Calculated properties

formula	space group	case	functional	remark	result
Au<sub>4</sub>InBi	R3	-4.5% (0001) biaxial strain	r²SCAN	doubtful	ΔE vs. the undeformed cell 36.94 meV per atom
Al4B3P7	Cm	+1% biaxial strain in the (001) plane, other dimensions held	PET-OMAD-S+D3(BJ) (machine-learned potential)	-	ΔE vs. the undeformed cell 2.548 meV per atom; average of the two in-plane principal stresses (tension taken as positive) 2.509 GPa
ordered Hf<sub>0.5</sub>Zr<sub>0.5</sub>O<sub>2</sub>	P-4m2	biaxially strained by +1% in the (110) plane, cell otherwise fixed	MACE-MPA-0 (machine-learned potential)	-	ΔE vs. the undeformed cell 2.941 meV per atom; average of the two in-plane principal stresses (tension taken as positive) 3.969 GPa
Te-I	-	-1% (0001) biaxial strain	PBE	-	ΔE vs. the undeformed cell 0.596 meV per atom; average of the two in-plane principal stresses (tension taken as positive) -0.255 GPa
LaYS<sub>3</sub>	P3m1	[11-20] axis strained uniaxially by +1%	MACE-MPA-0+D3(BJ) (machine-learned potential)	-	ΔE vs. the undeformed cell 0.196 meV per atom; stress along the uniaxial loading direction (positive for tension) 0.264 GPa
zinc-blende AlAs	F-43m	-2% biaxial strain in the (001) plane	r²SCAN	-	ΔE vs. the undeformed cell 7.262 meV per atom; average of the two in-plane principal stresses (tension taken as positive) -2.568 GPa
18R-ZnS	R3m	+1.5% (0001) biaxial strain	PET-MAD-S 1.6 (machine-learned potential)	-	ΔE vs. the undeformed cell 4.042 meV per atom; average of the two in-plane principal stresses (tension taken as positive) 2.182 GPa
BaPbZr<sub>2</sub>O<sub>6</sub>	Pmm2	[010] axis strained uniaxially by -0.5%	SevenNet-0 (machine-learned potential)	-	ΔE vs. the undeformed cell 0.227 meV per atom; stress along the uniaxial loading direction (positive for tension) -0.977 GPa
Ni<sub>2</sub>B	I4/mcm	biaxially strained by +2% in the (110) plane, cell otherwise fixed	PET-OMat-S (machine-learned potential)	-	ΔE vs. the undeformed cell 11.67 meV per atom; average of the two in-plane principal stresses (tension taken as positive) 10.12 GPa
GeSiN2O	P21	+0.75% biaxial strain in the (100) plane	PBEsol	doubtful: it includes the strain energy of another functional's geometry	ΔE vs. the undeformed cell 1.904 meV per atom
NiAs-type ScTe	-	+1% (0001) biaxial strain	PET-OMat-S (machine-learned potential)	-	ΔE vs. the undeformed cell 1.014 meV per atom; average of the two in-plane principal stresses (tension taken as positive) 0.638 GPa
PbAl<sub>2</sub>HfO<sub>6</sub>	Imm2	-1% (010) biaxial strain	MACE-MPA-0 (machine-learned potential)	-	ΔE vs. the undeformed cell 2.027 meV per atom; average of the two in-plane principal stresses (tension taken as positive) -2.981 GPa
LiNbS3	R-3	-0.75% uniaxial strain along [1-100]	PET-OMat-S (machine-learned potential)	-	ΔE vs. the undeformed cell 0.196 meV per atom; stress along the uniaxial loading direction (positive for tension) -0.451 GPa
Cd<sub>2</sub>TiGeO<sub>6</sub>	R3	-1% (0001) biaxial strain	SevenNet-0 (machine-learned potential)	-	ΔE vs. the undeformed cell 2.348 meV per atom; average of the two in-plane principal stresses (tension taken as positive) -3.126 GPa
Ti2WMoSi4	Pm	+1% biaxial strain in the (001) plane	PET-MAD-S 1.6 (machine-learned potential)	doubtful: it relaxed to a cell whose proportions differ from the given one's by over 8%	ΔE vs. the undeformed cell 2.909 meV per atom; average of the two in-plane principal stresses (tension taken as positive) 3.198 GPa
gamma-WO<sub>3</sub>	-	under uniaxial strain of +2% in the [010] direction, other dimensions fixed	PBEsol	-	ΔE vs. the undeformed cell 1.137 meV per atom; stress along the uniaxial loading direction (positive for tension) 1.876 GPa
In2Ge2O7	Fd-3m	-1% biaxial strain in the (001) plane	r²SCAN	-	ΔE vs. the undeformed cell 3.421 meV per atom; average of the two in-plane principal stresses (tension taken as positive) -4.795 GPa
Ta<sub>5</sub>W<sub>2</sub>C<sub>7</sub>	R-3m	under uniaxial strain of +2% in the [1-100] direction, other dimensions fixed	PET-OMat-S (machine-learned potential)	-	ΔE vs. the undeformed cell 7.098 meV per atom; stress along the uniaxial loading direction (positive for tension) 9.822 GPa
ordered In<sub>0.25</sub>Ga<sub>0.75</sub>N	P6<sub>3</sub>mc	[1-100], [0001] shear strain component = +3.38%	GFN1-xTB (tight binding)	-	ΔE vs. the undeformed cell 1.736 meV per atom; tangential stress 1.190 GPa
Li<sub>2</sub>SbNbO<sub>6</sub>	R-3	[11-20] axis strained uniaxially by +2%	r²SCAN	doubtful: it includes the strain energy of another functional's geometry	ΔE vs. the undeformed cell 3.222 meV per atom
SiO<sub>2</sub>	P6<sub>2</sub>22	[0001], [11-20] shear strain component = +2.4%	non-SCC DFTB (tight binding)	-	ΔE vs. the undeformed cell 0.078 meV per atom; tangential stress 0.303 GPa
InScZnO<sub>4</sub>	R3m	-1.6% (11-20) biaxial strain	PBEsol	-	ΔE vs. the undeformed cell 4.303 meV per atom; average of the two in-plane principal stresses (tension taken as positive) -3.196 GPa
In<sub>3</sub>GaAl<sub>2</sub>Sb<sub>6</sub>	P-4m2	+1% (001) biaxial strain	MACE-MPA-0 (machine-learned potential)	-	ΔE vs. the undeformed cell 1.095 meV per atom; average of the two in-plane principal stresses (tension taken as positive) 0.530 GPa
Ge<sub>5</sub>Si	P-3m1	-3% (0001) biaxial strain	PBEsol	-	ΔE vs. the undeformed cell 23.15 meV per atom; average of the two in-plane principal stresses (tension taken as positive) -5.831 GPa
Zn<sub>2</sub>SiO<sub>4</sub>	I-42d	biaxially strained by -3% in the (001) plane, cell otherwise fixed	PBEsol	-	ΔE vs. the undeformed cell 14.71 meV per atom; average of the two in-plane principal stresses (tension taken as positive) -7.218 GPa
Bi<sub>3</sub>Sb<sub>5</sub>	R3m	+0.75% (0001) biaxial strain	MACE-MPA-0+D3(BJ) (machine-learned potential)	-	ΔE vs. the undeformed cell 0.529 meV per atom; average of the two in-plane principal stresses (tension taken as positive) 0.353 GPa
ordered W<sub>0.5</sub>Mo<sub>0.5</sub>Se<sub>2</sub>	-	two-dimensional structure, under an in-plane biaxial strain of +4.5%	LDA	doubtful	ΔE vs. the undeformed cell 53.09 meV per atom
In2PAs	R3m	+2.4% biaxial strain in the (0001) plane, other dimensions held	r2SCAN+rVV10	doubtful: it includes the strain energy of another functional's geometry	ΔE vs. the undeformed cell 33.93 meV per atom
B2 MgAg	-	[110] axis strained uniaxially by +1.5%	PET-OMAD-S (machine-learned potential)	-	ΔE vs. the undeformed cell 0.796 meV per atom; stress along the uniaxial loading direction (positive for tension) 1.016 GPa
CuAu-I ordered In<sub>0.5</sub>Ga<sub>0.5</sub>As	-	-0.75% (001) biaxial strain	PBE+D3(BJ)	-	ΔE vs. the undeformed cell 1.598 meV per atom; average of the two in-plane principal stresses (tension taken as positive) -0.668 GPa
Mn<sub>3</sub>CoNi<sub>4</sub>	Cmmm	-1.6% (001) biaxial strain	MEAM (force field)	doubtful: it relaxed to a cell whose proportions differ from the given one's by over 8%	ΔE vs. the undeformed cell 5.571 meV per atom; average of the two in-plane principal stresses (tension taken as positive) -4.909 GPa
WRe<sub>2</sub>S<sub>3</sub>Se<sub>3</sub>	-	two-dimensional structure, under an in-plane biaxial strain of -1%	PET-OMAD-S (machine-learned potential)	-	ΔE vs. the undeformed cell 3.016 meV per atom; average in-plane stress σ<sub>2D</sub> (+ tensile, − compressive) -1.663 N/m